Calculated properties

Ti2Pt2GeSi [P-4m2], -0.75% biaxial strain in the (001) plane by DFT-PBEsol (remark: doubtful) → εs 23.4
Sn3Si3C4Ge2 [Cm] by PET-OMAD-S (machine-learned potential) → minimum optical phonon frequency ω_min at the Γ point (imaginary modes negative) 19.80 cm-1
GaVO4 [Cmmm] by DFT-PBE (remark: without LO-TO splitting) → highest Γ-point phonon frequency 766 cm-1
YGa3N4 [Cmmm] by DFT-r2SCAN → D(EF) 0.009 states/eV per atom
GaAlSb2 [P-4m2], ε_[110] = +1%, uniaxial by DFT (LDA) → minimum optical phonon frequency ω_min at the Γ point (imaginary modes negative) 57.97 cm-1
SnSi7C4 [P3m1] by DFT (LDA) (remark: doubtful: it includes the strain energy of another functional's geometry) → formation energy from the elements 0.12 eV per atom
HgCdSTe [P3m1] by MACE-MPA-0 (machine-learned potential) → elastic constant C44 11.77 GPa
Mg2ZnO3 [P-3m1], ε_[0001] = -2.4%, uniaxial by DFT-r2SCAN (remark: without LO-TO splitting) → highest Γ-point phonon frequency 642 cm-1
monoclinic CoGeO3, FM by PBE0 → net magnetization 0.60 μB per atom
Zn2CuGeO4 [R3m] by DFT-PBE → calculated energy band gap 0.00 eV
Co2PdPtCu4 [P4mm], at a pressure of 15 GPa by DFT-PBEsol → near-Fermi-level density of states (DOS, window half-width ≈ 0.2 eV) 0.697 states/eV per atom, near-EF spin polarization -47.31 %, largest local magnetic moment (spin contribution) 1.714 Bohr magnetons
LaYAl2O6 [I-42m], (100) plane strained biaxially by +3% by DFT-PBEsol → mh* (harmonic average over directions) 0.943 m_e, strain energy 23.77 meV per atom, direction-averaged in-plane stress σip (positive for tension) 11.55 GPa
ZrTi2CrC4 [C2/m], (001) plane strained biaxially by +0.5% by DFT-PBEsol → V/N 10.3 Å3/atom
KNaInHg [P4/nmm] by DFT-r2SCAN → formation energy from the elements -0.12 eV per atom
Nb2CrFeCo8 [P63mc] by DFT-PBE → calculated band gap on the k-point mesh, which may exceed the true gap (0 if below 0.1 eV) 0.00 eV
B2 NiTi by SCAN (remark: doubtful: it includes the strain energy of another functional's geometry) → ΔE (vs. P21/m phase) 81.24 meV per atom